Computed values

Q: What does r²SCAN+rVV10 give for the reaction O-H* + MgCp2 → O-Mg(C5H5)* + CpH (first ligand exchange) on hydroxylated monoclinic ZrO₂(-111) with 2.3 singly coordinated (terminal) OH, 2.3 bridging OH and 2.3 H₂O per nm² (slab model with a 1.33 nm² lateral cell)?
A: The Bader net atomic charge on the reacting H atom, transition state is 0.47 e and the Bader net atomic charge on the reacting Mg atom, transition state is 1.73 e.

Task: estimate the LAK ΔSCF on r²SCAN geometries result for an O atom (bonded to 3 Hf at 2.07 to 2.45 Å and 1 Ti at 2.10 Å; 3.3 Å from the defect's centre; 2.0 Å into the amorphous HfO2 from the electrode's outer plane) at interstitial H (4.0 Å into the amorphous HfO2 from the electrode's outer plane) in a stack of a-HfO₂ and a-SiO₂ between two TiN(001) electrodes (+1.7 O/nm²) (remark: atoms' shifts narrowly missed their lab check; one small model of the interface; the stack has a lower, rebuilt form; includes a wider rearrangement of the stack; the shift's zero is unsure by a few tenths of an eV).
Answer: O 1s XPS chemical shift from the mean binding energy 3–5.5 Å from the metal electrode in defect-free amorphous HfO₂ -0.34 eV

Task: estimate the r²SCAN molecular dynamics result for the recoil ejection of Hf from the surface of rearranged form of bare monoclinic HfO2(001), then modified (added HCl: 0.9 per nm²) (kick along the outward normal to Hf, 5 Hf-O and 1 Hf-Cl bonds to the surface, 1.97 Å below the highest atom, 1.06 nm² cell at 0 K) (remark: not checked against measurements; it probably comes clear as an ion, and the cost of making it neutral is counted; may be off, as the trajectory didn't conserve energy well; it passes close to another atom; from the kinematics of one elastic head-on hit from behind, so not a sputtering threshold).
Answer: binary-collision lower limit on the He ion energy needed for the threshold recoil 199 eV, binary-collision lower limit on the Ne ion energy needed for the threshold recoil 46.9 eV, binary-collision lower limit on the Ar ion energy needed for the threshold recoil 28.6 eV, binary-collision lower limit on the Kr ion energy needed for the threshold recoil 19.7 eV, binary-collision lower limit on the Xe ion energy needed for the threshold recoil 17.5 eV and min. e-beam energy for threshold recoil 787 keV

Task: estimate the r²SCAN-D4//ωB97X-D3(BJ) result for the gas-phase dissociative electron attachment e⁻ + V(NtBu)Cl3 → VCl3 + NtBu⁻ (remark: not checked against measurements; the double hybrid and the other functionals disagree).
Answer: thermochemical threshold at 0 K 3.92 eV

Q: What does LAK on r²SCAN geometries give for a Ga atom (with a share of the trapped electrons; neighbours O at 1.89, 1.93 and 1.93 Å; nearest metal Zn at 2.51 Å; 1.71 Å from the defect) at an O vacancy (charge 0; the missing O was bonded to 1 Ga and 3 Zn; nearest metals Zn at 1.6 Å, Ga at 1.7 Å, Zn at 2.3 Å, Zn at 2.5 Å and In at 3.2 Å) in In-Ga-Zn oxide (amorphous, 3:2:1 metal atomic ratio) (remark: such values missed their lab check; a learned potential made the glass)?
A: The ⁷¹Ga quadrupole coupling constant (C_Q) is -16.4 MHz and the EFG asymmetry parameter η is 0.42.

Q: What does r²SCAN give for a Pd dopant on a W site in tetragonal W₂N [I4₁/amd, tetragonal]?
A: The Pd Bader charge is -0.37 e, the magnetic moment on the Pd atom is 0 Bohr magnetons, the trace of the relaxation volume tensor is 3.4 Å3, the d_min(Pd-N) is 2.35 Å and the d_min(Pd-W) is 2.62 Å.

Task: estimate the transition-state theory on RPBE//r²SCAN+rVV10 result for the etch step *RuF + *F → RuF2(g) (the Ru is an adatom, and takes F from the terrace) on RuAl(110) with 1.0 fluorine atoms per square nanometre on the terrace (periodic surface cell, 1.00 nm² in area) (remark: not checked against measurements; its electronic state is in doubt; r2SCAN+rVV10's magnetism here may be an artefact; the products lie above the transition state).
Answer: decimal logarithm of the rate constant for surmounting the barrier (s⁻¹) at T = 25 °C -0.3, decimal logarithm of the rate constant for surmounting the barrier (s⁻¹) at T = 250 °C 5.1 and decimal logarithm of the rate constant for surmounting the barrier (s⁻¹) at T = 600 °C 8.0

Q: What does GGA-PBEsol give for the band of the bend of SiH bonded to three Si (8 modes per cell) at the reacting site after the step Si-H* + Ru(EtCp)(dmpd) → Si-Ru(EtCp)* + Hdmpd (dmpd = 2,4-dimethylpentadienyl) on H-passivated Si(100)-2×1 surface made up of H–Si–Si–H dimers (computational cell 1.2 nm² in area) (remark: not checked against measurements; the product may have lower forms)?
A: The surface-normal component of the infrared intensity per cell is 0.4 km/mol.